Simulation summary

compound & symmetry & system & theory & surface energy [J/m²] \\
\hline
ZrTi$_{2}$WN$_{2}$ (0 1 0) surface & Amm2, no. 38 & film 13.8 angstroms in thickness & PET-OMAD-S (machine-learned potential) & 1.84 \\